[TM] monoclinic C3H6N6O5 (P21/c, No. 14), under an applied pressure of 6 GPa: electron band mass = 4.74 m0